Within r2SCAN meta-GGA, a Ga atom (bonded to 4 O; to 5 O without the defect; 2.25 Å from the defect) at an O vacancy (charge 0; the missing O was bonded to 3 Ga; nearest metals Ga at 1.6 Å, Ga at 1.7 Å, Ga at 2.3 Å, Ga at 3.2 Å and Ga at 3.3 Å) in non-crystalline Ga-Zn oxide of metal composition Ga:Zn = 5:1 (remark: such values missed their lab check; a learned potential made the glass; includes a lasting rearrangement of the glass) is found to have a nuclear quadrupole coupling constant C_Q of ⁷¹Ga of 28.7 MHz and an asymmetry ηQ of the quadrupole coupling tensor of 0.63.

Within r2SCAN meta-GGA, a Ga atom (with a share of the trapped electrons; neighbours O at 1.89, 1.90 and 1.93 Å; nearest metal Ga at 2.56 Å; 1.77 Å from the defect) at an O vacancy (charge 0; the missing O was bonded to 3 Ga; nearest metals Ga at 1.5 Å, Ga at 1.8 Å, Ga at 2.4 Å, Ga at 2.9 Å and In at 3.6 Å) in non-crystalline In-Ga oxide of metal composition In:Ga = 1:5 (remark: such values missed their lab check; a learned potential made the glass) is found to have a nuclear quadrupole coupling constant C_Q of ⁷¹Ga of -23.0 MHz and an asymmetry ηQ of the quadrupole coupling tensor of 0.58.

Within r2SCAN meta-GGA, a Ga atom (bonded to 4 O at 1.82 to 1.87 Å) (the lower in coupling of 2 such) in am-Ga2O3 (quenched sample no. 8, free of defects) (remark: such values missed their lab check; a learned potential made the glass) is found to have a nuclear quadrupole coupling constant C_Q of ⁷¹Ga of -16.0 MHz and an asymmetry ηQ of the quadrupole coupling tensor of 0.20.

Within r2SCAN meta-GGA, a Ga atom (with a share of the trapped electrons; neighbours O at 1.88, 1.90 and 1.91 Å; nearest metal Ga at 2.41 Å; 4.21 Å from the defect) at interstitial H (charge -1; as a hydroxyl; nearest metals Zn at 2.2 Å, Zn at 2.5 Å, Ga at 2.7 Å, Ga at 2.8 Å and Ga at 3.0 Å) in non-crystalline Ga-Zn oxide of metal composition Ga:Zn = 1:1 (remark: such values missed their lab check; a learned potential made the glass; metals trap two of the electrons) is found to have a nuclear quadrupole coupling constant C_Q of ⁷¹Ga of -22.9 MHz and an asymmetry ηQ of the quadrupole coupling tensor of 0.30.

A Ga atom (bonded to 5 O at 1.84 to 2.11 Å) in non-crystalline In-Ga oxide of metal composition In:Ga = 1:2 (quenched sample no. 7, free of defects) was studied in r2SCAN meta-GGA (remark: such values missed their lab check; a learned potential made the glass), where its nuclear quadrupole coupling constant C_Q of ⁷¹Ga equals 14.9 MHz and its asymmetry ηQ of the quadrupole coupling tensor equals 0.34.